{"compound": "Sn3Hf5", "space_group": "P63/mcm", "method": "r2SCAN meta-GGA", "volume-normalised absorption cross-section of a small spherical particle in water over 400–700 nm [μm²/μm³]": 14, "volume-normalised absorption cross-section of a small spherical particle in water over 700–1350 nm [μm²/μm³]": 4.9}
{"compound": "Al5InSr4Ba", "space_group": "P-6m2", "method": "r2SCAN meta-GGA", "Ba-site V_zz [×10²¹ V/m²]": -7.11, "EFG asymmetry (Ba)": 0.00, "abs(C_Q) for Ba [MHz]": 40.5, "highest zero-field quadrupole resonance frequency of the Ba nuclei [MHz]": 20.3}
{"compound": "CuCaBa3Si6O17", "space_group": "Ama2", "method": "r2SCAN+U", "oxygen 2p occupation number per atom": 5.2, "barycentre of the filled part of the O 2p band referenced to the valence band edge E_v [eV]": -3.01}
{"compound": "PuBiLaO2", "space_group": "I4mm", "method": "r2SCAN meta-GGA", "magnetic moment per atom [Bohr magnetons per atom]": 0.00}
{"compound": "AgCu2Mg3Y3", "space_group": "P-62m", "method": "r2SCAN meta-GGA", "average QTAIM charge of Y [e]": 1.50, "average QTAIM charge of Mg [e]": 1.22, "average QTAIM charge of Cu [e]": -2.54, "average QTAIM charge of Ag [e]": -3.08}
{"compound": "Co2WTi3", "space_group": "P4/mmm", "method": "r2SCAN meta-GGA", "Ti-3d N(E_F) per eV per Ti atom": 0.67, "W-5d N(E_F) per eV per W atom": 0.90, "Co-3d N(E_F) per eV per Co atom": 0.29}
{"compound": "Rh9MnSc2", "space_group": "P4/mmm", "method": "r2SCAN meta-GGA", "E_form [eV/atom]": -0.50}
{"compound": "Re3Cs3S4I4", "space_group": "Fm-3m", "method": "r2SCAN+rVV10", "electron DOS mass m_de [m_0]": 4.5, "effective density of states in the conduction band at 300 K [cm^-3]": 2.4e+20, "energy offset of the second conduction band from the first [eV]": 0.00, "hole effective mass m_p* [m_0]": 14, "m*_DOS,h [m_0]": 12, "N_v at 300 K [cm^-3]": 1e+21}